Formula & Space group & Functional & Remark & Result \\
\hline
hexagonal ZrNiGe & P6$_{3}$mc & PET-OMat-S (machine-learned potential) & - & C$_{44}$ 97.14 GPa; Poisson's ratio (Voigt–Reuss–Hill average) 0.255; polycrystalline longitudinal elastic wave velocity v$_{l}$ 5.694 km s⁻¹; speed of sound (shear waves, polycrystal) 3.264 km s⁻¹; θ$_{D}$ from elastic constants 427.7 K \\
RbLiWO4 & I-4 & MACE-MPA-0 (machine-learned potential) & - & C$_{44}$ 14.50 GPa; Poisson's ratio (Voigt–Reuss–Hill average) 0.317; polycrystalline longitudinal elastic wave velocity v$_{l}$ 3.487 km s⁻¹; speed of sound (shear waves, polycrystal) 1.804 km s⁻¹; θ$_{D}$ from elastic constants 221.4 K \\
Co2Cu2Al & I4/mmm & SevenNet-l3i5 (machine-learned potential) & doubtful: it relaxed to a cell whose proportions differ from the given one's by over 8% & C$_{44}$ 116.7 GPa; Poisson's ratio (Voigt–Reuss–Hill average) 0.325; polycrystalline longitudinal elastic wave velocity v$_{l}$ 5.724 km s⁻¹; speed of sound (shear waves, polycrystal) 2.918 km s⁻¹; θ$_{D}$ from elastic constants 429.4 K \\
hexagonal Y$_{3}$Sc$_{3}$RhSi$_{2}$ & P$\bar{6}$2m & PET-OMAD-S (machine-learned potential) & - & C$_{44}$ 50.34 GPa; Poisson's ratio (Voigt–Reuss–Hill average) 0.281; polycrystalline longitudinal elastic wave velocity v$_{l}$ 5.199 km s⁻¹; speed of sound (shear waves, polycrystal) 2.868 km s⁻¹; θ$_{D}$ from elastic constants 341.0 K \\
tetragonal Sr$_{2}$Pt$_{4}$Si$_{3}$ & I$\bar{4}$m2 & PET-OMAD-S (machine-learned potential) & - & C$_{44}$ 46.34 GPa; Poisson's ratio (Voigt–Reuss–Hill average) 0.347; polycrystalline longitudinal elastic wave velocity v$_{l}$ 4.128 km s⁻¹; speed of sound (shear waves, polycrystal) 1.997 km s⁻¹; θ$_{D}$ from elastic constants 250.3 K \\
cubic Zr$_{3}$ScCo$_{8}$Al$_{4}$ & Pm$\bar{3}$m & DFT-PBEsol & - & C$_{44}$ 81.31 GPa; highest Γ-point phonon frequency of the simulation cell 340.8 cm^-1; maximum local spin moment 0.474 Bohr magnetons; energy relative to the composition-weighted average of ZrCo$_{2}$Al and ScCo$_{2}$Al in their Pm$\bar{3}$m forms -18.64 meV atom⁻¹; Poisson's ratio (Voigt–Reuss–Hill average) 0.319; polycrystalline longitudinal elastic wave velocity v$_{l}$ 5.982 km s⁻¹ \\
tetragonal TiW$_{4}$ & I4/m & PET-MAD-S 1.6 (machine-learned potential) & - & C$_{44}$ 106.1 GPa; Poisson's ratio (Voigt–Reuss–Hill average) 0.287; polycrystalline longitudinal elastic wave velocity v$_{l}$ 4.616 km s⁻¹; speed of sound (shear waves, polycrystal) 2.523 km s⁻¹; θ$_{D}$ from elastic constants 332.6 K \\
tetragonal ScFeSi & I4/mmm & MACE-MPA-0 (machine-learned potential) & - & C$_{44}$ 49.40 GPa; Poisson's ratio (Voigt–Reuss–Hill average) 0.282; polycrystalline longitudinal elastic wave velocity v$_{l}$ 6.081 km s⁻¹; speed of sound (shear waves, polycrystal) 3.349 km s⁻¹; θ$_{D}$ from elastic constants 445.2 K \\
Au2AgSn4 & R-3m & PET-OMat-S (machine-learned potential) & - & C$_{44}$ 12.07 GPa; Poisson's ratio (Voigt–Reuss–Hill average) 0.416 \\
Zr4GeC2As & P-6m2 & PET-OMat-S (machine-learned potential) & - & C$_{44}$ 110.5 GPa; Poisson's ratio (Voigt–Reuss–Hill average) 0.258; polycrystalline longitudinal elastic wave velocity v$_{l}$ 6.192 km s⁻¹; speed of sound (shear waves, polycrystal) 3.538 km s⁻¹; θ$_{D}$ from elastic constants 459.1 K \\
tetragonal AcZn$_{2}$VN$_{4}$ & I$\bar{4}$2m & SevenNet-0 (machine-learned potential) & - & C$_{44}$ 43.59 GPa; Poisson's ratio (Voigt–Reuss–Hill average) 0.357; polycrystalline longitudinal elastic wave velocity v$_{l}$ 4.870 km s⁻¹; speed of sound (shear waves, polycrystal) 2.297 km s⁻¹; θ$_{D}$ from elastic constants 324.8 K \\
LaHf2Ir2 & I4/mmm & PET-OMAD-S (machine-learned potential) & - & C$_{44}$ 6.03 GPa; Poisson's ratio (Voigt–Reuss–Hill average) 0.422; polycrystalline longitudinal elastic wave velocity v$_{l}$ 3.489 km s⁻¹; speed of sound (shear waves, polycrystal) 1.283 km s⁻¹; θ$_{D}$ from elastic constants 154.9 K \\
tetragonal Y$_{2}$SiS & I4$_{1}$/amd & PET-OMAD-S (machine-learned potential) & - & C$_{44}$ 32.43 GPa; Poisson's ratio (Voigt–Reuss–Hill average) 0.233; polycrystalline longitudinal elastic wave velocity v$_{l}$ 5.682 km s⁻¹; speed of sound (shear waves, polycrystal) 3.353 km s⁻¹; θ$_{D}$ from elastic constants 393.0 K \\
tetragonal SrRuGa & P4/nmm & MACE-MPA-0 (machine-learned potential) & - & C$_{44}$ 17.99 GPa; Poisson's ratio (Voigt–Reuss–Hill average) 0.171; polycrystalline longitudinal elastic wave velocity v$_{l}$ 2.992 km s⁻¹; speed of sound (shear waves, polycrystal) 1.886 km s⁻¹; θ$_{D}$ from elastic constants 211.5 K \\
Co3AuSn2 & P-3m1 & MACE-MPA-0 (machine-learned potential) & - & C$_{44}$ 40.26 GPa; Poisson's ratio (Voigt–Reuss–Hill average) 0.361; polycrystalline longitudinal elastic wave velocity v$_{l}$ 4.270 km s⁻¹; speed of sound (shear waves, polycrystal) 1.991 km s⁻¹; θ$_{D}$ from elastic constants 272.1 K \\
hexagonal CaPt$_{3}$Al$_{2}$ & P6/mmm & DFT-r2SCAN & - & C$_{44}$ 70.97 GPa; Poisson's ratio (Voigt–Reuss–Hill average) 0.275; polycrystalline longitudinal elastic wave velocity v$_{l}$ 4.852 km s⁻¹; speed of sound (shear waves, polycrystal) 2.702 km s⁻¹; θ$_{D}$ from elastic constants 344.3 K \\